DFT results

Q: What does transition-state theory on r2SCAN+rVV10 give for the reaction [C2H3O2]* + Ru(chd)(CO)3 → [C2H3O2]Ru(chd)(CO)2* + CO (Ru(chd)(CO)3 = tricarbonyl(1,3-cyclohexadiene)ruthenium) at a full inhibitor layer of acetic acid (bound by AcOH + OH* → C2H3O2* + H2O; 3.4 per nm²), less one molecule per cell, on amorphous SiO2 with 4.1 OH per nm² (1.45 nm² cell, gas at 10 Pa) (remark: not checked against measurements; from a constrained structure, not a true saddle; one patch of a glass that a learned potential made; the slab has a lower form; with estimated vibrations)?
A: The log10(A / s⁻¹) for the reaction from the adsorbed state at 250 °C is 14.3 and the base-10 logarithm of the unimolecular rate constant from the adsorbed state in s⁻¹ at 250 °C is -2.6.

Q: What does transition-state theory on r2SCAN+rVV10 give for the reaction [C6H5N]H* + Ta(NtBu)(NMe2)3 → [C6H5N]Ta(NtBu)(NMe2)2* + HNMe2 (Ta(NtBu)(NMe2)3 = (tert-butylimido)tris(dimethylamido)tantalum) at a full inhibitor layer of aniline (bound by aniline → C6H6N* + ½ H2; 1.9 per nm²) on pristine Ru(0001) (1.57 nm² cell, gas at 10 Pa) (remark: not checked against measurements; with estimated vibrations)?
A: The log10(A / s⁻¹) for the reaction from the adsorbed state at 250 °C is 9.3 and the base-10 logarithm of the unimolecular rate constant from the adsorbed state in s⁻¹ at 250 °C is 3.8.